{"compound": "orthorhombic PdRbCsS₂", "space_group": "Imm2", "system": "neutral vacancy on the Pd sublattice (V(Pd)), 35-atom cell, chemical potentials of the pure elements", "method": "HSE", "remark": "doubtful: it includes the strain energy of another functional's geometry", "formation energy [eV]": 3.13}